DFT results

[LAK ΔSCF on r2SCAN geometries] amorphous oxide with a metal composition of In:Ga:Zn = 1:2:1, O atom (neighbours Ga at 1.85 Å (which has 4 O), In at 2.12 Å (5 O), In at 2.12 Å (4 O); 3.14 Å from the defect) at an O vacancy holding one H (charge +1; as H on metal; the missing O was bonded to 2 In and 1 Ga; nearest metals Ga at 1.9 Å, In at 2.3 Å, In at 2.3 Å, Zn at 3.0 Å and In at 3.7 Å) (remark: not checked against measurements; a learned potential made the glass; without the cell's charged background, about 0.2 eV higher per unit of positive charge): O 1s XPS binding energy shift vs. the mean over O atoms in the defect-free film = 0.05 eV
[HSE06 ΔSCF on r2SCAN geometries] amorphous In-Zn oxide (In:Zn = 1:5), O atom (neighbours Zn at 1.84 Å (which has 4 O), Zn at 1.98 Å (4 O), Zn at 2.05 Å (5 O), In at 2.16 Å (6 O)), defect-free, quenched sample 3 (remark: not checked against measurements; a learned potential made the glass): O 1s XPS binding energy shift vs. the mean over O atoms in the defect-free film = -0.61 eV
[r2SCAN ΔSCF on HSE06 geometries] amorphous Al2O3 on amorphous InGaZnO4, added O atom (bonded to 1 O at 1.45 Å, 1 Ga at 1.87 Å and 1 In at 2.29 Å; 5.3 Å into the amorphous InGaZnO4 from the interface) at interstitial O (charge 0; 5.3 Å into the amorphous InGaZnO4 from the interface) in a stack (remark: atoms' shifts narrowly missed their lab check; one small model of the interface; includes a wider rearrangement of the stack): O 1s binding energy shift relative to the average inside the defect-free amorphous InGaZnO4 = 1.67 eV
[r2SCAN ΔSCF on HSE06 geometries] HfO2/SiO2/Si0.75Ge0.25(001) (channel strained to Si), O atom (bonded to 2 Si at 1.66 to 1.67 Å with an angle of 166°; 3.3 Å from the defect's centre; 2.8 Å into the amorphous SiO2 from the Si0.75Ge0.25/SiO2 interface at the channel's lower face) at a Si dangling bond (backed by two Ge and one Si) with Sb in place of the Si (charge 0; 0.2 Å into the Si0.75Ge0.25 from the Si0.75Ge0.25/SiO2 interface at the channel's lower face) in a stack (remark: atoms' shifts narrowly missed their lab check; one small model of the interface; the alloy is an ordered stand-in): ΔBE of O 1s (reference: mean line inside the a-SiO2 on top of the channel, defect absent) = 0.35 eV
[LAK ΔSCF on r2SCAN geometries] amorphous oxide with a metal composition of In:Ga:Zn = 10:1:1, O atom (neighbours Ga at 1.92 Å (which has 3 O), In at 2.10 Å (6 O), In at 2.12 Å (6 O); 3.14 Å from the defect) at an O vacancy with one H 3.3 Å away (charge -1; as H on metal; the missing O was bonded to 2 Ga and 1 Zn; the metals nearest to the vacant site are Ga at 1.6 Å, In at 2.0 Å, Ga at 2.2 Å, Zn at 3.3 Å and In at 3.7 Å) (remark: not checked against measurements; a learned potential made the glass; it may ionize in a larger cell; metals trap two of the electrons, and in HSE06 such forms are almost never as stable as charge +1; includes a lasting rearrangement of the glass; without the cell's charged background, about 0.2 eV higher per unit of positive charge): O 1s XPS binding energy shift vs. the mean over O atoms in the defect-free film = -0.40 eV
[HSE06 ΔSCF on r2SCAN geometries] amorphous indium-zinc oxide (5:1 In:Zn), O atom (of a hydroxyl; neighbours Zn at 2.02 Å (which has 4 O), In at 2.18 Å (6 O), In at 2.37 Å (6 O); H at 0.992 Å; 0.99 Å from the defect) at interstitial H (charge +1; as a hydroxyl; nearest metals Zn at 2.4 Å, In at 2.6 Å, In at 2.7 Å, In at 3.0 Å and In at 3.1 Å) (remark: a learned potential made the glass; without the cell's charged background, about 0.2 eV higher per unit of positive charge): O 1s XPS binding energy shift vs. the mean over O atoms in the defect-free film = 1.47 eV
[LAK ΔSCF on r2SCAN geometries] amorphous indium-gallium oxide (1:1 In:Ga), O atom (neighbours In at 2.09 Å (which has 6 O), In at 2.18 Å (5 O), In at 2.23 Å (6 O); 3.17 Å from the defect) at an O vacancy holding one H (charge -1; as H on metal; the missing O was bonded to 2 In and 1 Ga; nearest metals Ga at 1.9 Å, In at 2.3 Å, In at 2.5 Å, In at 3.6 Å and Ga at 3.7 Å) (remark: not checked against measurements; a learned potential made the glass; it may ionize in a larger cell; metals trap two of the electrons, and in HSE06 such forms are almost never as stable as charge +1; without the cell's charged background, about 0.2 eV higher per unit of positive charge): O 1s XPS binding energy shift vs. the mean over O atoms in the defect-free film = -1.35 eV
[PBEsol ΔSCF on HSE06 geometries] Si(001) with an overlayer of HfO2, O atom (bonded to 2 Hf at 1.90 to 2.03 Å with an angle of 127°; 4.1 Å from the defect's centre; 2.4 Å into the amorphous HfO2 from the interface) at an O vacancy (charge +1; spin moment 1 μB; 3.2 Å into the amorphous HfO2 from the interface) in a stack (remark: atoms' shifts narrowly missed their lab check; one small model of the interface; the mean of any spin-split line; not converged with the cell's size): O 1s binding energy shift relative to the average inside the defect-free amorphous HfO2 = 0.11 eV
[r2SCAN ΔSCF on r2SCAN+rVV10 geometries] hydroxylated anatase TiO2(001) slab with 4.7 terminally bound OH per nm² of surface, O atom (bonded to H and P; donating an H bond to O; O-P 1.53 Å) of intact adsorbed BuPO3H2, adsorbed at a surface density of 0.78 × 10¹⁴ per cm² (remark: not checked against measurements; the real surface's full reconstruction is left out): core-level O 1s binding-energy shift (relative to O bonded to H and P in gaseous BuPO3H2) = -1.58 eV, initial-state part of the O 1s shift (relative to O bonded to H and P in gaseous BuPO3H2) = 0.03 eV, final-state (screening) part of the O 1s shift (relative to O bonded to H and P in gaseous BuPO3H2) = -1.61 eV
[PBEsol ΔSCF on HSE06 geometries] a-HfO2-coated a-InGaZnO4, O atom (bonded to 1 O at 1.46 Å and 2 Hf at 2.25 to 2.29 Å; bonded to the added O; 1.9 Å into the amorphous HfO2 from the interface) at interstitial O (charge 0; 0.5 Å into the amorphous HfO2 from the interface) in a stack (remark: atoms' shifts narrowly missed their lab check; one small model of the interface): O 1s chemical shift relative to the same atom in the absence of the defect = 2.36 eV, initial-state part of the defect-induced O 1s BE shift (same atom, with vs. without the defect) = 2.23 eV, final-state contribution to the O 1s core-level shift relative to the same atom without the defect = 0.13 eV
[PBEsol ΔSCF on r2SCAN geometries] monoclinic HfO2 [P21/c], Sn on Hf's site next to Zr on Hf's site, charge 0, atom: O with 1 Sn at 2.05 Å, 1 Zr at 2.07 Å and 1 Hf at 2.13 Å, 2.0 Å from the defect (remark: such values missed their lab check): O 1s binding energy shift with respect to the corresponding site in the pristine bulk = 0.01 eV, ΔEB(O 1s) relative to the perfect-crystal O site average = -0.22 eV
[HSE06 ΔSCF] m-phase HfO2(001) on an amorphous SiO2 layer, O atom (bonded to 3 Hf at 2.05 to 2.14 Å; 0.4 Å from the defect's centre; 3.2 Å into the monoclinic HfO2 from the interface) at an O vacancy (charge +2; 3.5 Å into the monoclinic HfO2 from the interface) in a stack (remark: atoms' shifts narrowly missed their lab check; one small model of the interface; atoms move off their sites; the defect has rebonded away from its first site): O 1s CLS vs. the average BE in the defect-free m-HfO2 interior = 0.74 eV